Calculated properties

| Formula | Case | Method | Remark | Result |
|---|---|---|---|---|
| (101) face of alpha-cristobalite (SiO2) bearing 4.9 silicon-bonded CH3 groups per square nanometer | C atom (in C4H12N2Sn, which has no bond to the surface; bonded to 3 H and N; one of 4 alike) of reacted Sn(NMe2)4 (split into C7H21N3Sn (with CH3 from the slab, with no bond to the surface) and C2H6N (on Si)), coverage 0.61 per nm² | HSE06 ΔSCF on r2SCAN+rVV10 geometries | not checked against measurements; other products may be lower | C 1s CLS w.r.t. C coordinated to 3 H and 1 N in a free Sn(NMe2)4 molecule -0.96 eV |
| Ru(0001), with a quarter layer of O in hcp hollows (2×2) | C atom (bonded to H, O and C, and to Ru of the surface) of intact adsorbed benzaldehyde, coverage 0.99 per nm² | RPBE ΔSCF on r2SCAN+rVV10 geometries | not checked against measurements; a bond of the surface opens | core-level C 1s binding-energy shift (relative to C bonded to H, O and C in gaseous benzaldehyde, after adding the adsorbate-free surface's work function) -2.61 eV |